Relaxed structures from a DFT study of these cases:
- the Ag-S pair (Ag on Cu's site and S on Cu's site) in Cu (Fm-3m); 108-site supercell
- Ag on Cu's site in Cu (Fm-3m); 108-site supercell
- S on Cu's site in Cu (Fm-3m); 108-site supercell

They can include metastable forms, forms that only their symmetry keeps from distorting, and reference structures, such as a clean host or a free molecule. Many lattices were held, and may come from another functional. Learned potentials proposed many of the starting structures, and made any amorphous part.

A supercell with Ag in place of Cu and S in place of Cu (1 Ag, 106 Cu and 1 S atoms), relaxed in r2SCAN:
108
Lattice="0 0 10.7158 10.7158 0 0 0 10.7158 0" pbc="T T T"
Cu 0.009 0.031 0
Cu 3.574 0.016 0
Cu 1.792 1.794 0
Cu 5.312 1.832 0
Cu 8.971 1.854 0
Cu 0.027 3.587 0
Cu 3.562 3.582 0
Cu 7.128 3.57 0
Cu 1.8 5.344 0
Cu 8.926 5.322 0
Cu 5.349 5.352 0
Cu 0.063 7.081 0
Cu 3.557 7.117 0
Cu 7.113 7.135 0
S 9.12 8.74 0
Cu 1.822 8.934 0
Cu 5.29 8.889 0
Ag 7.15 10.71 0
Cu 1.791 0.005 1.789
Cu 5.314 0.003 1.832
Cu 0.019 1.799 1.799
Cu 3.564 1.794 1.797
Cu 7.141 1.83 1.832
Cu 1.795 3.572 1.797
Cu 5.349 3.58 1.797
Cu 8.937 3.584 1.807
Cu 0.012 5.346 1.8
Cu 3.572 5.348 1.797
Cu 7.139 5.353 1.789
Cu 1.798 7.132 1.8
Cu 5.345 7.125 1.799
Cu 8.93 7.112 1.821
Cu 0.032 8.929 1.821
Cu 3.56 8.922 1.807
Cu 8.969 0.046 1.874
Cu 7.098 8.89 1.874
Cu 0.021 0.005 3.593
Cu 3.559 0.006 3.589
Cu 7.137 0.007 3.579
Cu 1.794 1.793 3.58
Cu 5.347 1.796 3.586
Cu 8.938 1.812 3.6
Cu 0.013 3.574 3.582
Cu 3.571 3.573 3.581
Cu 7.138 3.584 3.589
Cu 1.793 5.351 3.581
Cu 5.351 5.35 3.58
Cu 8.936 5.353 3.582
Cu 0.01 7.134 3.581
Cu 3.57 7.131 3.582
Cu 7.138 7.123 3.593
Cu 1.791 8.924 3.582
Cu 5.332 8.922 3.6
Cu 8.93 8.93 3.61
Cu 1.794 0.005 5.358
Cu 5.351 0.007 5.358
Cu 8.931 0.018 5.358
Cu 0.013 1.794 5.358
Cu 3.57 1.795 5.358
Cu 7.137 1.793 5.358
Cu 1.795 3.573 5.358
Cu 5.349 3.574 5.358
Cu 8.935 3.583 5.358
Cu 3.571 5.349 5.358
Cu 0.011 5.352 5.358
Cu 7.139 5.35 5.358
Cu 1.792 7.133 5.358
Cu 5.35 7.131 5.358
Cu 8.935 7.13 5.358
Cu 0.014 8.925 5.358
Cu 3.561 8.925 5.358
Cu 7.126 8.929 5.358
Cu 0.021 0.005 7.123
Cu 3.559 0.006 7.127
Cu 7.137 0.007 7.137
Cu 1.794 1.793 7.135
Cu 5.347 1.796 7.13
Cu 8.938 1.812 7.116
Cu 0.013 3.574 7.134
Cu 3.571 3.573 7.135
Cu 7.138 3.584 7.127
Cu 1.793 5.351 7.135
Cu 5.351 5.35 7.135
Cu 8.936 5.353 7.134
Cu 0.01 7.134 7.135
Cu 3.57 7.131 7.134
Cu 7.138 7.123 7.123
Cu 1.791 8.924 7.134
Cu 5.332 8.922 7.116
Cu 8.93 8.93 7.106
Cu 8.969 0.046 8.842
Cu 7.098 8.89 8.842
Cu 1.791 0.005 8.927
Cu 5.314 0.003 8.883
Cu 0.019 1.799 8.917
Cu 3.564 1.794 8.919
Cu 7.141 1.83 8.883
Cu 1.795 3.572 8.919
Cu 5.349 3.58 8.919
Cu 8.937 3.584 8.909
Cu 0.012 5.346 8.916
Cu 3.572 5.348 8.919
Cu 7.139 5.353 8.927
Cu 1.798 7.132 8.916
Cu 5.345 7.125 8.917
Cu 8.93 7.112 8.895
Cu 0.032 8.929 8.895
Cu 3.56 8.922 8.909

A supercell with Ag in place of Cu and S in place of Cu (1 Ag, 106 Cu and 1 S atoms), relaxed in r2SCAN:
108
Lattice="0 0 10.7158 10.7158 0 0 0 10.7158 0" pbc="T T T"
S 3.577 0 0
Ag 7.168 0 0
Cu 10.685 0 0
Cu 1.76 1.813 0
Cu 8.975 1.847 0
Cu 5.338 1.861 0
Cu 0.005 3.596 0
Cu 3.558 3.612 0
Cu 7.153 3.579 0
Cu 1.772 5.358 0
Cu 5.37 5.358 0
Cu 8.93 5.358 0
Cu 0.005 7.12 0
Cu 3.558 7.104 0
Cu 7.153 7.137 0
Cu 1.76 8.902 0
Cu 5.338 8.855 0
Cu 8.975 8.868 0
Cu 1.76 0 1.813
Cu 8.975 0 1.847
Cu 0.007 1.799 1.799
Cu 3.562 1.823 1.823
Cu 7.147 1.835 1.835
Cu 1.781 3.581 1.795
Cu 5.356 3.589 1.799
Cu 8.937 3.589 1.8
Cu -0.001 5.358 1.797
Cu 3.567 5.358 1.804
Cu 7.15 5.358 1.793
Cu 1.781 7.135 1.795
Cu 5.356 7.127 1.799
Cu 8.937 7.127 1.8
Cu 0.007 8.917 1.799
Cu 3.562 8.893 1.823
Cu 7.147 8.881 1.835
Cu 5.338 0 1.861
Cu 0.005 0 3.596
Cu 3.558 0 3.612
Cu 7.153 0 3.579
Cu 1.781 1.795 3.581
Cu 5.356 1.799 3.589
Cu 8.937 1.8 3.589
Cu 0 3.581 3.581
Cu 3.568 3.586 3.586
Cu 7.15 3.59 3.59
Cu 1.78 5.358 3.58
Cu 5.361 5.358 3.581
Cu 8.936 5.358 3.582
Cu 0 7.135 3.581
Cu 3.568 7.13 3.586
Cu 7.15 7.126 3.59
Cu 1.781 8.921 3.581
Cu 5.356 8.917 3.589
Cu 8.937 8.916 3.589
Cu 1.772 0 5.358
Cu 5.37 0 5.358
Cu 8.93 0 5.358
Cu -0.001 1.797 5.358
Cu 3.567 1.804 5.358
Cu 7.15 1.793 5.358
Cu 1.78 3.58 5.358
Cu 5.361 3.581 5.358
Cu 8.936 3.582 5.358
Cu 3.57 5.358 5.358
Cu 7.152 5.358 5.358
Cu 10.713 5.358 5.358
Cu 1.78 7.136 5.358
Cu 5.361 7.134 5.358
Cu 8.936 7.134 5.358
Cu -0.001 8.919 5.358
Cu 3.567 8.912 5.358
Cu 7.15 8.923 5.358
Cu 0.005 0 7.12
Cu 3.558 0 7.104
Cu 7.153 0 7.137
Cu 1.781 1.795 7.135
Cu 5.356 1.799 7.127
Cu 8.937 1.8 7.127
Cu 0 3.581 7.135
Cu 3.568 3.586 7.13
Cu 7.15 3.59 7.126
Cu 1.78 5.358 7.136
Cu 5.361 5.358 7.134
Cu 8.936 5.358 7.134
Cu 0 7.135 7.135
Cu 3.568 7.13 7.13
Cu 7.15 7.126 7.126
Cu 1.781 8.921 7.135
Cu 5.356 8.917 7.127
Cu 8.937 8.916 7.127
Cu 1.76 0 8.902
Cu 5.338 0 8.855
Cu 8.975 0 8.868
Cu 0.007 1.799 8.917
Cu 3.562 1.823 8.893
Cu 7.147 1.835 8.881
Cu 1.781 3.581 8.921
Cu 5.356 3.589 8.917
Cu 8.937 3.589 8.916
Cu -0.001 5.358 8.919
Cu 3.567 5.358 8.912
Cu 7.15 5.358 8.923
Cu 1.781 7.135 8.921
Cu 5.356 7.127 8.917
Cu 8.937 7.127 8.916
Cu 0.007 8.917 8.917
Cu 3.562 8.893 8.893
Cu 7.147 8.881 8.881

A supercell with Ag in place of Cu and S in place of Cu (1 Ag, 106 Cu and 1 S atoms), relaxed in r2SCAN:
108
Lattice="0 0 10.7158 10.7158 0 0 0 10.7158 0" pbc="T T T"
Ag 7.144 0 0
Cu 1.796 1.786 0.01
Cu 5.307 1.831 0.007
Cu 8.976 1.832 0.029
Cu 0.018 3.59 0.004
Cu 3.558 3.591 0.005
Cu 7.138 3.576 0.004
Cu 1.79 5.362 0.004
Cu 5.352 5.362 0.005
Cu 8.93 5.368 0.01
Cu 0.019 7.13 0.005
Cu 3.558 7.13 0.007
Cu 7.138 7.146 0.006
Cu 1.79 8.924 0.005
Cu 5.31 8.881 0.005
Cu 8.975 8.879 0.007
Cu 0.004 10.71 0.004
Cu 3.574 10.71 0.006
Cu 0.026 1.792 1.793
Cu 3.562 1.793 1.793
Cu 7.129 1.832 1.831
Cu 1.791 3.582 1.79
Cu 5.346 3.59 1.794
Cu 8.936 3.598 1.793
Cu 0.01 5.363 1.79
Cu 3.567 5.363 1.79
Cu 7.138 5.363 1.787
Cu 1.791 7.139 1.79
Cu 5.345 7.133 1.793
Cu 8.937 7.134 1.793
Cu 0.018 8.917 1.794
Cu 3.561 8.917 1.793
Cu 7.138 8.882 1.83
Cu 1.791 10.71 1.787
Cu 5.31 10.71 1.83
Cu 8.976 10.701 1.831
Cu 1.795 1.791 3.568
Cu 5.343 1.793 3.576
Cu 8.938 1.794 3.553
Cu 0.008 3.58 3.571
Cu 3.568 3.582 3.571
Cu 7.14 3.591 3.582
Cu 1.79 5.362 3.57
Cu 5.35 5.363 3.572
Cu 8.935 5.367 3.568
Cu 0.01 7.14 3.571
Cu 3.568 7.14 3.569
Cu 7.139 7.131 3.58
Cu 1.791 8.922 3.572
Cu 5.347 8.919 3.579
Cu 8.937 8.915 3.576
Cu 0.019 10.712 3.582
Cu 3.559 10.711 3.58
Cu 7.139 10.711 3.567
Cu 0.03 1.79 5.333
Cu 3.568 1.791 5.344
Cu 7.118 1.787 5.333
Cu 8.934 3.601 5.333
Cu 8.935 7.14 5.344
Cu 8.93 10.69 5.333
Cu 1.789 3.58 5.353
Cu 5.35 3.582 5.353
Cu 0.008 5.361 5.353
Cu 3.569 5.363 5.351
Cu 7.14 5.364 5.352
Cu 1.791 7.14 5.351
Cu 5.348 7.14 5.351
Cu 0.01 8.922 5.353
Cu 3.568 8.92 5.351
Cu 7.139 8.923 5.353
Cu 1.792 10.712 5.352
Cu 5.351 10.711 5.353
Cu 1.814 1.791 7.139
Cu 5.322 1.794 7.131
S 8.923 1.779 7.132
Cu 0.026 3.598 7.141
Cu 3.568 3.59 7.139
Cu 7.115 3.618 7.131
Cu 1.793 5.365 7.139
Cu 5.343 5.369 7.139
Cu 8.935 5.386 7.139
Cu 0.018 7.14 7.139
Cu 3.566 7.138 7.14
Cu 7.13 7.131 7.13
Cu 1.797 8.915 7.139
Cu 5.339 8.911 7.134
Cu 8.938 8.894 7.131
Cu 0.046 10.687 7.131
Cu 3.559 10.702 7.13
Cu 7.109 10.681 7.146
Cu 3.56 1.794 8.936
Cu 7.115 1.838 8.901
Cu 1.79 3.581 8.929
Cu 5.343 3.591 8.927
Cu 0.009 5.362 8.929
Cu 3.566 5.362 8.931
Cu 7.138 5.364 8.935
Cu 1.791 7.138 8.931
Cu 5.345 7.132 8.93
Cu 8.937 7.132 8.936
Cu 0.019 8.915 8.927
Cu 3.56 8.917 8.93
Cu 7.139 8.879 8.89
Cu 1.792 10.71 8.935
Cu 5.307 10.711 8.89
Cu 8.982 10.687 8.901
Cu 0.041 1.793 8.952
Cu 8.937 3.613 8.952
